Simulation summary

* Ca₂HfNiO₆ (P2₁/c), (112) face, treated as non-magnetic: r2SCAN surface energy σ 1.8 J m⁻²
* Be₂Mg₁₂S₁₃ (R-3): a learned potential, on a structure that the potential relaxed and DFT didn't MLIP-relaxed volume (no DFT relaxation) 16.79 A^3/atom, ΔEf with both energy and relaxation from an ML potential instead of DFT -1.532 eV per atom, energy relative to competing phases from a machine-learning potential, on a geometry optimized with the potential but not with DFT 112 meV atom⁻¹
* In₂Ni₉Pr (P4/mbm): r2SCAN (remark: 4f moments left out) net magnetic moment μ 0.0 μB per atom
* Al₃BaLiN₄ (P4₂/m): r2SCAN cell volume per atom 12 A^3/atom
* Hf₃IrSi₃ (C2/m): r2SCAN modulus of elasticity in shear 98 GPa, Young's modulus 250 GPa
* Al₂Ga₄MnTa (P4/mmm): r2SCAN net magnetic moment μ 0.0 μB per atom
* BeGaPSe (R3m): r2SCAN+rVV10 net magnetic moment μ 0.0 μB per atom
* Ce₂O₄Sr (R-3m): r2SCAN density ρ 6.29 g/cc, energy relative to competing phases 29 meV atom⁻¹, cohesive energy (E_coh) 6.45 eV per atom